Computed values

formula & symmetry & case & theory & result \\
\hline
ordered AgSi0.5Sn0.5 & P4/mmm & constrained to the Ag2GaSn lattice & HSE06 & DOS near E_F (about ±0.2 eV) 0.312 states/eV per atom \\
AgC2N3 & Pnma & - & HSE06 & calculated E_g^dir 5.171 eV \\
CaKRbH4 & I4mm & - & OFR2 & ΔE_f -0.39 eV atom⁻¹ \\
IrKTe2 & P63/mmc & - & DSH & calculated bandgap 1.52 eV \\
Lu3GeSe2 & Immm & on the lattice of Sc3GeSe2 & HSE06 & calculated bandgap 0.00 eV \\
chalcopyrite ZnGeSb2 & - & - & PBE0 & calculated bandgap 1.10 eV \\
NiCuW2 & Pmm2 & - & SevenNet-l3i5 (machine-learned potential) & atomic volume 13.8 A^3/atom \\
ThLi2GeSe4 & P2/m & constrained to the Li2ThSnSe4 lattice & TPSSh & calculated E_g^dir 2.265 eV \\
PbPtPO6 & P312 & - & MACE-MPA-0 (machine-learned potential) & ΔE_f -1.38 eV atom⁻¹ \\
ordered AlP0.4As0.4Sb0.2 & I-4m2 & - & GFN1-xTB (tight binding) & atomic volume 22.2 A^3/atom \\
Al3Ag2CuS6 & C2 & - & PBEsol & polycrystalline longitudinal sound velocity 5.401 km s⁻¹; v_t (polycrystal) 2.512 km s⁻¹; Debye temperature from elastic constants 311.6 K \\
NiPtIrTa & Pmmm & - & PBEsol & v_t (polycrystal) 2.814 km s⁻¹; Debye temperature from elastic constants 386.9 K \\